DFT results

Calculations on SnPbTe₂ (P4/mmm) with r²SCAN+rVV10 yield a density of 7.31 g/cm³ and a cohesive energy of 3.27 eV/atom. Calculations on Hf₂Te (C2/m) with r²SCAN+rVV10 yield a density of 11.65 g/cm³, an energy above competing phases of 110 meV/atom, a cohesive energy of 5.77 eV/atom and a states at Fermi level of 0.57 per eV per atom. Calculations on Mo₂LiNa₃O₈ (R3̄m) with DFT-r2SCAN yield a density of 3.70 g/cm³ and a cohesive energy of 5.01 eV/atom. With DFT-r2SCAN, we obtain for HgSiF6 (R-3) a density of 5.71 g/cm³, an energy above competing phases of -21 meV/atom and a cohesive energy of 4.04 eV/atom. With DFT-r2SCAN, we obtain for Al₉Ni₂Ba (P6/mmm) a density of 3.86 g/cm³, an energy above competing phases of -10 meV/atom, a cohesive energy of 4.04 eV/atom and a states at Fermi level of 0.32 per eV per atom. In experiments on it, the density is 3.8 g/cm³ (single crystal, measured density). With DFT-PBE, we obtain for IrBaLi (P6₃/mmc) a density of 7.83 g/cm³, an energy above competing phases of 187 meV/atom, a cohesive energy of 3.59 eV/atom and a states at Fermi level of 0.12 per eV per atom. Calculations on ThLuSb (I4/mmm) with r²SCAN+rVV10 yield a density of 10.38 g/cm³, a cohesive energy of 5.34 eV/atom and a states at Fermi level of 0.786 per eV per atom. With r²SCAN+rVV10, we obtain for KLaSiSe4 (P21) a density of 4.31 g/cm³, an energy above competing phases of -43 meV/atom and a cohesive energy of 4.47 eV/atom. Calculations on L12 ZnPt₃ (Pm3̄m) with DFT-r2SCAN yield a density of 18.29 g/cm³, an energy above competing phases of -11 meV/atom, a cohesive energy of 4.99 eV/atom and a states at Fermi level of 0.91 per eV per atom. Calculations on Bi₄TlO₄Cl₇ (C222₁) with DFT-r2SCAN yield a density of 6.47 g/cm³, an energy above competing phases of 18 meV/atom and a cohesive energy of 3.24 eV/atom. Calculations on Mg₂BaP₂ (P3̄m1) with r²SCAN+rVV10 yield a density of 3.31 g/cm³, an energy above competing phases of -120 meV/atom and a cohesive energy of 3.72 eV/atom. With DFT-r2SCAN, we obtain for Rb₂B₄N₄S (P6₃/mmc) a density of 2.43 g/cm³, an energy above competing phases of 44 meV/atom and a cohesive energy of 5.69 eV/atom. Calculations on V₂ScNa₃O₈ (P3̄m1) with DFT-r2SCAN yield a density of 3.06 g/cm³ and a cohesive energy of 5.50 eV/atom. With DFT-PBEsol, we obtain for W₂Tb₂Ge₂C (C2/m) a density of 11.25 g/cm³ and a states at Fermi level of 0.29 per eV per atom. With DFT-PBE, we obtain for Pt₂Mg (I4/mcm) a density of 14.20 g/cm³, an energy above competing phases of 428 meV/atom, a cohesive energy of 4.44 eV/atom and a states at Fermi level of 0.46 per eV per atom. Calculations on CoRhO3 (R3c) with DFT-r2SCAN yield a density of 7.34 g/cm³ and a cohesive energy of 4.82 eV/atom. Calculations on NbSnS₂ (P6₃/mmc) with DFT-r2SCAN yield a density of 5.41 g/cm³, a cohesive energy of 4.89 eV/atom and a states at Fermi level of 0.281 per eV per atom. Experimentally, NbSnS2 (P63/mmc) has a density of 5.51 g/cm³ (X-ray density, X-ray powder diffraction). Calculations on ThNbRh (P4/nmm) with r²SCAN+rVV10 yield a density of 11.07 g/cm³, an energy above competing phases of 185 meV/atom, a cohesive energy of 6.78 eV/atom and a states at Fermi level of 0.89 per eV per atom. Calculations on MgCaLi₂F₆ (Iba2) with DFT-r2SCAN yield a density of 2.80 g/cm³, an energy above competing phases of 45 meV/atom and a cohesive energy of 4.86 eV/atom. With r²SCAN+rVV10, we obtain for CsCuTeS3 (P213) a density of 3.74 g/cm³, an energy above competing phases of 7 meV/atom and a cohesive energy of 3.31 eV/atom. With r²SCAN+rVV10, we obtain for ZnCs₂H₄ (P3̄m1) a density of 3.57 g/cm³, an energy above competing phases of 51 meV/atom and a cohesive energy of 2.11 eV/atom. With DFT-r2SCAN, we obtain for SrOHBr (C2/m) a density of 3.69 g/cm³, an energy above competing phases of -59 meV/atom and a cohesive energy of 4.28 eV/atom. Calculations on SnRb₂TeO₆ (P1̄) with DFT-r2SCAN yield a density of 5.09 g/cm³, an energy above competing phases of 17 meV/atom and a cohesive energy of 4.03 eV/atom. Calculations on HgBaF₄ (R3̄m) with DFT-r2SCAN yield a density of 6.77 g/cm³, an energy above competing phases of 46 meV/atom and a cohesive energy of 3.85 eV/atom.